Calculated properties

- CoGe4Ni2 (C2/m): r2SCAN mean Ni-site bond distance (CN = 9) 2.534 Å